Computed values

Task: estimate the TASK result for an O vacancy with added Cl near the interface of orthorhombic HfO2(100) on amorphous SiO2 (0.3 Å into the orthorhombic HfO2 from interface 1) (remark: one site in one model; the passivant doesn't stay bonded at the defect; includes a wider rearrangement of the stack; its depth differs with its charge; the same calculation in HSE06 missed its lab check).
Answer: ε(+3/+1) − E_VBM (orthorhombic HfO2) 0.98 eV